First-principles data

an extra Ti atom in silicon-rich hydrogenated amorphous silicon nitride (SiN:H) with 13% H, Fermi level at mid-gap by DD-PBE0 on r2SCAN geometries (remark: not checked against measurements; the glass is a bond-switching model; no lower charge was tried) => preferred charge state 0.00 e